formula; symmetry; case; theory; remark; result
CH₃N(CH₂)CH₂CHN(CH₂)CH₃* dissociation into CH₃NCH₂CHN(CH₂)CH₃* and CH₂* on the Co/Si-terminated CoSi(100) surface; -; -; rev-vdW-DF2; not checked against measurements; energy of reaction with all species adsorbed separately -0.17 eV
a-HfO₂ (6.7 OH/nm²); -; "bis(ethylcyclopentadienyl)ruthenium adsorbed on a full inhibitor layer of acetylacetone (enol) (bound by Hacac + OH* → C5H7O2* + H2O; 3.3 per nm²), 1.19 nm² supercell, gas pressure 10 Pa"; transition-state theory on rev-vdW-DF2//r2SCAN+rVV10; "not checked against measurements; crowded by its periodic images; one patch of a glass that a learned potential made; with estimated vibrations"; log10 θeq of the intact molecule at 250 °C, neglecting reactions -8.1
amorphous MoO3 with 4.1 OH per nm² (a model of molybdenum's native oxide), carrying the product of O-H* + MoO2Cl2 → O-MoO2Cl* + HCl; -; reaction MoO2Cl* + H2 → (MoO2Cl·H2)* (with its H-H bond parted), 1.46 nm² cell; r2SCAN+rVV10; "a structure isn't fully relaxed; one patch of a glass that a learned potential made; the precursor's own reaction is doubtful"; "H-O distance at the transition state (a bond that the reaction forms, shorter of two) 1.28 Å; H-O distance at the transition state (a bond that the reaction forms, longer of two) 1.33 Å; H-H distance at the transition state, for a bond that the reaction breaks 1.03 angstrom; lower bound on the imaginary frequency of the transition state 1822 cm-1"
gas-phase reaction GaH2(vinyl) → GaH + C2H4; -; -; transition-state theory on ωB97M-V//PBE0-D3(BJ); not checked against measurements; "log10 of the high-pressure-limit rate constant in s⁻¹ at 200 °C -15.4; log10 of the high-pressure-limit rate constant in s⁻¹ at 300 °C -10.4; log10 of the high-pressure-limit rate constant in s⁻¹ at 400 °C -6.8"
O vacancy near the interface of SiO₂ on a Si₀.₇₅Ge₀.₂₅(001) layer strained to the Si lattice; -; layer: amorphous SiO₂, distance from interface 1: 2.7 Å, bonded atoms: 2 Si; hybrid DFT (HSE06); "one site in one model; this method missed its lab check"; Fermi-contact term A_iso for Si-29, atom of highest spin density, q = +1 -1094.2 MHz
c-BP; -; substitutional Ta impurity at the B site, defect charge +2, Ta in a relaxed off-site position, scattering by free carriers excluded; HSE06 (partly with r2SCAN force constants) + T-matrix and Boltzmann transport; "the same calculation in r2SCAN missed its lab check on dopants that give free carriers; from a small supercell, whose images affect the defect strongly"; "defect concentration for a 10% reduction in lattice thermal conductivity at 300 K 7e+17 per cm³; defect concentration for a 50% reduction in lattice thermal conductivity at 300 K 1.4e+19 per cm³"
amorphous In-Ga-Zn-O (In:Ga:Zn = 1:1:2); -; "Zn atom (bonded to 4 O; 3.35 Å from the defect) at an O vacancy (charge +2; the missing O was bonded to 1 In, 1 Ga and 2 Zn; nearest metals Zn at 1.8 Å, In at 2.3 Å, Zn at 2.5 Å, Zn at 3.0 Å and Ga at 3.1 Å)"; HSE06 on r2SCAN geometries; "such values missed their lab check; a learned potential made the glass; includes a lasting rearrangement of the glass"; ⁶⁷Zn C_Q 25.0 MHz
180° domain wall on (10-10) in R3c LiTaO₃; -; 180° X wall, εxx = εyy = +3%, z ∥ polar axis; r2SCAN+rVV10; not checked against measurements; "theoretical band gap (of a single domain, on the supercell's k-mesh) 4.27 eV; theoretical band gap (with the walls, on the supercell's k-mesh) 3.84 eV; ΔEv (relative to single domain) 0.07 eV; ΔEc relative to a single domain -0.35 eV"
amorphous indium gallium oxide with an atomic In:Ga ratio of 1:2; -; "Ga atom (bonded to 5 O; 3.31 Å from the defect) at an O vacancy holding one H (charge +1; as H on metal; the missing O was bonded to 1 In and 3 Ga; nearest metals Ga at 2.1 Å, Ga at 2.1 Å, In at 2.2 Å, Ga at 2.4 Å and Ga at 3.2 Å)"; DFT (r2SCAN); "such values missed their lab check; a learned potential made the glass; the sign means little, as η is near 1"; "quadrupole interaction constant C_Q of the ⁷¹Ga nucleus 15.2 MHz; asymmetry ηQ of the quadrupole coupling tensor 0.95"
the reaction Hf(NH2)I2* → Hf(NH2)I* + I* on Hf/N-terminated HfN(100); -; -; optB88-vdW//rev-vdW-DF2; the same calculation in rev-vdW-DF2 missed its lab check; reaction barrier measured from the adsorbed reactant 0.05 eV
am-In₂O₃; -; "O atom (of a hydroxyl; neighbours In at 2.19 Å (which has 5 O), In at 2.25 Å (5 O), In at 2.54 Å (6 O); H at 0.978 Å; 0.98 Å from the defect) at interstitial H (charge +1; as a hydroxyl; nearest metals In at 2.6 Å, In at 2.6 Å, In at 2.6 Å, In at 3.1 Å and In at 3.5 Å)"; DFT (r2SCAN); "not checked against measurements; a learned potential made the glass; without the cell's charged background, about 0.2 eV higher per unit of positive charge; with the core hole its sign may differ"; "initial-state O 1s core-level shift (CLS) from the mean O binding energy in the defect-free film 1.08 eV; initial-state O 1s core-level binding energy shift relative to the same atom in the defect-free structure 1.56 eV"
Al(CH3CH(CH2)CH3)2(CH3) adsorbed on Al-terminated Al3Ti(110); -; -; rev-vdW-DF2; "this method missed its lab check; some starts fell apart, so it may be short-lived"; "adsorption energy E_ads (negative = bound) -1.05 eV; formation energy relative to Al(s), CH₄(g) and H₂(g) 4.84 eV"
ligand redistribution SiH(CH₃)₃(g) + Zn(C₂H₅)₂(g) → Si(CH₂CH₃)(CH₃)₃(g) + ZnH(C₂H₅)(g); -; -; ωB97X-D3(BJ); -; "298 K reaction entropy at 1 bar -4.1 J/(mol K); zero-point vibrational energy contribution to the heat of reaction -2.1 kJ mol⁻¹"
α-quartz O₂Si; -; substitutional C impurity at the O site, charge +1, spin 1/2, about C1 symmetry, nucleus: O with 2 Si at 1.60 to 1.61 Å, 2.63 Å from the atom with the most spin; PBEsol on HSE06 geometries; this charge is never the stable one; "isotropic ¹⁷O hyperfine constant A_iso -26.1 MHz; oxygen-17 anisotropic hyperfine constant b, defined by A∥ = a + 2b -2.96 MHz; CQ(¹⁷O) -4.11 MHz; ∫(ρ↑ − ρ↓) dV over the atom's Voronoi cell 0.023 electrons"
CH₃C(CH)CH₂/Mo(110) adsorption system; -; -; rev-vdW-DF2; -; "closest C(ads)–Mo(surf) contact 2.18 angstrom; closest H(ads)–Mo(surf) contact 2.04 angstrom; C–H bond length in the adsorbate 1.15 angstrom; length of the longest C-C bond within the adsorbed species 1.50 angstrom"
HfO₄Zr; Pc; substitutional Si impurity at the Hf site, polar orthorhombic phase, Hf and Zr in alternate (001) planes, charge +1, spin 1/2, about C1 symmetry, nucleus: Zr with 7 O at 2.10 to 2.22 Å, 2.14 Å from the atom with the most spin; DD-PBE0 on HSE06 geometries; the isotropic part lacks core polarization; axial hyperfine parameter b of ⁹¹Zr (defined by A∥ = a + 2b) 0.48 MHz
gas-phase dissociative electron attachment e⁻ + W(tBu)Cl5 → W(tBu)Cl4 + Cl⁻; -; -; B2GP-PLYP-D3(BJ)//ωB97X-D3(BJ); not checked against measurements; thermodynamic threshold (T = 0 K) -1.42 eV
Al₃Sc; Pm-3m; substitutional Co impurity at the Al site; DFT (PBEsol); "not checked against measurements; it's magnetic in only some functionals"; "E_f − E_f,min for Co sites, Al-rich limit bounded by zero native defect formation energy 0.61 eV; E_f − E_f,min for Co sites, Sc-rich limit bounded by zero native defect formation energy 0.00 eV; formation energy above that of the most favorable Co site, for chemical potentials at the middle of their allowed range 0.00 eV"
gaseous BEtCl; -; name: chloro(ethyl)boron; binary-encounter-Bethe (BEB) theory on Hartree-Fock orbitals with an ωB97M-V threshold; not checked against measurements; "⟨σ_ion v⟩ for Maxwellian electrons at kT_e = 2 eV 3.7e-16 m³/s; ⟨σ_ion v⟩ for Maxwellian electrons at kT_e = 3 eV 2.4e-15 m³/s; ⟨σ_ion v⟩ for Maxwellian electrons at kT_e = 5 eV 1.4e-14 m³/s; ⟨σ_ion v⟩ for Maxwellian electrons at kT_e = 10 eV 7.3e-14 m³/s"
gas-phase reaction RhHCl2 → RhCl + HCl; -; -; r2SCAN-D4//PBE0-D3(BJ); "not checked against measurements; a ground state's spin is unsure; spin-orbit coupling is treated only roughly"; ΔH_rxn at 298 K 166.7 kJ mol⁻¹
reaction SiHCl₂* → SiCl₂* + H* on NbSi₂(10-12); -; -; non-spin-polarized r2SCAN+rVV10//rev-vdW-DF2; "the same calculation in rev-vdW-DF2 missed its lab check; these minima needn't be the lowest"; "Ea (forward, from the last local minimum before the TS) 0.302 eV; reverse Ea from the product-side minimum next to the TS 0.287 eV"
amorphous In-Ga-Zn-O (In:Ga:Zn = 4:1:1); -; "O atom (of a hydroxyl; neighbours Zn at 2.02 Å (which has 4 O), In at 2.25 Å (5 O), In at 2.40 Å (5 O); H at 0.992 Å; 0.99 Å from the defect) at interstitial H (charge +1; as a hydroxyl; nearest metals Zn at 2.5 Å, In at 2.6 Å, Ga at 2.6 Å, In at 2.7 Å and In at 3.0 Å)"; LAK with a full core hole on r2SCAN geometries; "such values missed their lab check; a learned potential made the glass"; "O K-edge XANES onset shift (same atom, with defect minus without) 2.14 eV; O K-edge XAS centroid shift vs. the same atom in the defect-free structure 1.13 eV"
bare copper(111); -; "reaction HfCp(NMe2)3 → C11H22HfN3* + H* (by C-H scission; HfCp(NMe2)3 = (cyclopentadienyl)tris(dimethylamido)hafnium) at a full inhibitor layer of HCOOH (bound by HCOOH → CHO2* + ½ H2; 6.7 per nm²), 1.48 nm² supercell, gas pressure 10 Pa"; transition-state theory on rev-vdW-DF2//r2SCAN+rVV10; "not checked against measurements; an unconfirmed saddle; the inhibitors move aside, over an unknown barrier; with estimated vibrations"; "Arrhenius activation energy referenced to the adsorbed state at 250 °C 0.55 eV; log k (base 10, k in s⁻¹) for the surface reaction from the adsorbed state at 250 °C 7.4; lg(k_rev/s⁻¹), T = 250 °C 6.0; log10 of the reaction probability at 250 °C -4.7"
HNEtMe adsorbed on Si(100)-(2×1), with one OH and one H on each dimer, and every OH on the same side of the row; -; coverage 0.85 × 10¹⁴ cm⁻², molecular state; rev-vdW-DF2//r2SCAN+rVV10; not checked against measurements; adsorption energy (negative if bound) -0.91 eV